Calculations on CsSnF3 (space group R3m) with LDA yield a ΔHf of -2.65 eV atom⁻¹.
With r2SCAN, we obtain for orthorhombic ZnAu(CN)₃ (space group Ima2, #46) a ΔHf of 0.22 eV atom⁻¹.
With r2SCAN, we obtain for rhombohedral InZrTe₂ (space group R3̄m, #166) a ΔHf of -0.69 eV atom⁻¹.
Calculations on orthorhombic CsBi₂ClF₆ (space group Cmcm, #63) with r2SCAN+rVV10 yield a ΔHf of -2.56 eV atom⁻¹.